crystal & space group & case & method & result \\
\hline
SrOs2O6 & P-31m & - & r²SCAN & lowest Γ-point phonon frequency excluding acoustic modes (imaginary reported as negative) 101.8 1/cm \\
Ti2CuPb & P4/mmm & - & HSE06 & lowest Γ-point phonon frequency excluding acoustic modes (imaginary reported as negative) 85.21 1/cm \\
SrNiF6 & R-3m & (11-20) plane strained biaxially by -4.5% & r²SCAN & lowest Γ-point phonon frequency excluding acoustic modes (imaginary reported as negative) -64.19 1/cm; one-third of the trace of the high-frequency dielectric tensor 3.107; orientationally averaged refractive index in the long-wavelength limit 1.763 \\
Pb3Sn2SeTe4 & I4mm & at 6 gigapascals & GGA-PBEsol & lowest Γ-point phonon frequency excluding acoustic modes (imaginary reported as negative) 18.05 1/cm \\
La6InAgZn4 & I4/mmm & +2.4% [001] uniaxial strain & r²SCAN & lowest Γ-point phonon frequency excluding acoustic modes (imaginary reported as negative) 27.26 1/cm \\
Ru3Rh2Ag & P3m1 & - & MACE-MPA-0 (machine-learned potential) & lowest Γ-point phonon frequency excluding acoustic modes (imaginary reported as negative) 59.00 1/cm \\
Hf2WNi & P4/mmm & on the lattice of Ti2WNi & GGA-PBEsol & lowest Γ-point phonon frequency excluding acoustic modes (imaginary reported as negative) 109.3 1/cm \\
Al5InAs6 & P-31m & -3% axial strain along [1-100] at fixed cross-section & PET-OMat-S (machine-learned potential) & lowest Γ-point phonon frequency excluding acoustic modes (imaginary reported as negative) 63.16 1/cm \\
Pb2HgSn3Se6 & C2/m & -1% [010] uniaxial strain & r²SCAN & lowest Γ-point phonon frequency excluding acoustic modes (imaginary reported as negative) -41.53 1/cm \\
Nb2TiNi & P4mm & - & GGA-PBEsol & lowest Γ-point phonon frequency excluding acoustic modes (imaginary reported as negative) 104.5 1/cm \\
Ta2NbCN2 & Cm & - & GGA-PBEsol & lowest Γ-point phonon frequency excluding acoustic modes (imaginary reported as negative) 154.2 1/cm; electron-phonon coupling constant λ 0.307; electron MFP at room temperature 6.476 nm \\
BaSrZn4In2Ga2 & Amm2 & on the lattice of BaSrMg4In2Ga2 & r²SCAN & lowest Γ-point phonon frequency excluding acoustic modes (imaginary reported as negative) 19.57 1/cm \\
HfTi2N2 & Immm & at 10 gigapascals & HSE06 & lowest Γ-point phonon frequency excluding acoustic modes (imaginary reported as negative) 164.7 1/cm \\
VRh & Cmmm & - & GGA-PBEsol & lowest Γ-point phonon frequency excluding acoustic modes (imaginary reported as negative) 140.1 1/cm \\
Na2TlInBr4 & P2/m & +3% [100] uniaxial strain & HSE06 & lowest Γ-point phonon frequency excluding acoustic modes (imaginary reported as negative) 30.49 1/cm \\
Pb2HfO4 & P4_2/mbc & fixed Sn2HfO4 cell & r²SCAN & lowest Γ-point phonon frequency excluding acoustic modes (imaginary reported as negative) 21.56 1/cm; one-third of the trace of the high-frequency dielectric tensor 4.898; orientationally averaged refractive index in the long-wavelength limit 2.213; ne − no 0.040 \\
alpha-Ti & P63/mmc & - & r²SCAN & lowest Γ-point phonon frequency excluding acoustic modes (imaginary reported as negative) 147.1 1/cm \\
InGa3Te2S2 & P3m1 & at 6 GPa & r2SCAN+D3(BJ) & lowest Γ-point phonon frequency excluding acoustic modes (imaginary reported as negative) 34.12 1/cm \\
TlO3Cl & R3m & - & r²SCAN & lowest Γ-point phonon frequency excluding acoustic modes (imaginary reported as negative) 55.89 1/cm; one-third of the trace of the high-frequency dielectric tensor 3.223; orientationally averaged refractive index in the long-wavelength limit 1.795; ne − no -0.133 \\
SrCu2Te2 & I4/mmm & +2.4% [100] uniaxial strain & GGA-PBEsol & lowest Γ-point phonon frequency excluding acoustic modes (imaginary reported as negative) 22.38 1/cm \\
AgAuO2 & Pmmm & - & MACE-MPA-0 (machine-learned potential) & lowest Γ-point phonon frequency excluding acoustic modes (imaginary reported as negative) 74.57 1/cm \\
sodium hafnate & C2/c & - & r2SCAN+D3(BJ) & lowest Γ-point phonon frequency excluding acoustic modes (imaginary reported as negative) 100.2 1/cm; one-third of the trace of the high-frequency dielectric tensor 2.830; orientationally averaged refractive index in the long-wavelength limit 1.682 \\
La2PtNiZn4 & Amm2 & - & SevenNet-l3i5 (machine-learned potential) & lowest Γ-point phonon frequency excluding acoustic modes (imaginary reported as negative) 52.10 1/cm \\
Ca6SnO8 & Fm-3m & - & rigid-ion Morse (force field) & lowest Γ-point phonon frequency excluding acoustic modes (imaginary reported as negative) 134.5 1/cm \\